Formula	Space group	Functional	Result
VRuP	Pmmn, No. 59	PBEsol	volumetric mass density 7.94 g/cm^3; electronic density of states at the Fermi level N(EF) 0.91 per eV per atom
TiV2C3	P-3m1	r²SCAN	volumetric mass density 5.54 g/cm^3; decomposition energy (negative if stable) 42 meV atom⁻¹; E_coh 6.83 eV/atom; electronic density of states at the Fermi level N(EF) 0.42 per eV per atom